{"compound": "diamond(111), with one H on each top C atom, after adsorbing 1.1 HF per nm²", "system": "0.88 nm² cell", "method": "r2SCAN+rVV10", "remark": "a rebuilt layer, which a real surface needn't reach; this coverage is unstable against its neighbours, or a lower structure was missed", "avg. Bader partial charge, added F on 1 C [e]": -0.67, "d_F-C (avg.), added F bound to 1 C [Å]": 1.448}